Calculated properties

Formula; Symmetry; Case; Method; Average DOS within approximately ±0.2 eV of the Fermi level [states/eV per atom]
Ta2NbGa2; P4/mbm; (100) surface, 6.8 Å film; PBEsol; 0.828
RuIr; P-3m1; (10-10) surface, 7.0 Å film; WC; 1.224
tetragonal PtPd2Al; I4/mcm, No. 140; -; HSE06; 0.422
tetragonal HfTi2V2N5; I4/mmm, No. 139; -; WC; 0.555